Simulation summary

At the HSE06 level, InGa2Al3Sb6 (P3m1, #156) shows an average volume per atom of 30.1 Å³/atom.
According to PBEsol, MgScNO (P4/mmm) has an average volume per atom of 10.5 Å³/atom.
According to r2SCAN, Na2PbHgCl6 (R3, #146) (-1.5% uniaxial strain along [1-100]) has an average volume per atom of 26.9 Å³/atom.
At the PET-OMat-S (machine-learned potential) level, MnFe2ZnN (P4/mmm, #123) (+1% biaxial strain in the (110) plane) shows an average volume per atom of 11.0 Å³/atom.
According to PBEsol, SrCu3Zn2 (P6/mmm, #191) has an average volume per atom of 16.3 Å³/atom.
According to PBEsol, ScGaAlN3 (Imm2, #44) (-1% biaxial strain in the (001) plane) has an average volume per atom of 9.6 Å³/atom.
According to PBEsol, ordered Zn0.5Hg0.5Se0.5Te0.5 (Cm, #8) has an average volume per atom of 28.3 Å³/atom.
At the BLYP level, Sc3Ni2Zn (P4/mmm, #123) (+1.2% biaxial strain in the (100) plane) shows an average volume per atom of 17.3 Å³/atom.
At the PET-OMAD-S+D3(BJ) (machine-learned potential) level, InGa3N4 (Amm2) shows an average volume per atom of 12.2 Å³/atom.
At the HSE06 level, Y2Pt2Sn (Immm, #71) shows an average volume per atom of 21.8 Å³/atom.
At the optB88-vdW level, YLi5F8 (I-4m2) shows an average volume per atom of 10.3 Å³/atom.
According to SevenNet-0 (machine-learned potential), BaCaBeSb2 (Cmc21, #36) has an average volume per atom of 30.4 Å³/atom.